Calculated properties

| crystal | space group | case | theory | remark | result |
|---|---|---|---|---|---|
| Sn3SSeTe | I4mm, No. 107 | (100) in-plane biaxial strain of -1% | CHGNet 0.3.0 (machine-learned potential) | - | strain-induced change in total energy 0.257 meV atom⁻¹; half-trace of the in-plane stress tensor (compression negative) -0.127 GPa |
| Y2LuLaO6 | P3m1, No. 156 | (0001) in-plane biaxial strain of -1.5% | PW91 | doubtful: it includes the strain energy of another functional's geometry | strain-induced change in total energy 8.607 meV atom⁻¹ |